Simulation summary

We ran r²SCAN on Ti3PN (space group Cmcm) and found that its width of the hyperbolic region is 0.00 eV and its average imaginary part of the interband relative permittivity (800–2500 nm) is 42.
When Li2Ca3Al (space group P-3m1) is calculated with r²SCAN, the width of the hyperbolic region is 0.00 eV and the average imaginary part of the interband relative permittivity (800–2500 nm) is 28.
When Nb2Mo3 (space group I4/mmm) is calculated with r²SCAN, the width of the hyperbolic region is 0.00 eV and the average imaginary part of the interband relative permittivity (800–2500 nm) is 43.
We ran r²SCAN on Fe3Ni5 (space group Cmmm) and found that its width of the hyperbolic region is 0.00 eV and its average imaginary part of the interband relative permittivity (800–2500 nm) is 29.